Simulation summary

At the r²SCAN level, Au10MoCr (C2/m) shows a calculated density of 16.90 g/cc, an average distance from each atom to its closest neighbor of 2.863 angstrom, a length of lattice vector a of 9.760 angstrom, a lattice parameter b of 8.743 angstrom, a c of 4.996 angstrom and a β (conventional cell) of 102.5 °.

At the rVV10 level, Ta2Se (P4/nmm) (+3% (001) biaxial strain) (remark: without LO-TO splitting) shows a highest Γ-point phonon frequency of 209 cm^-1.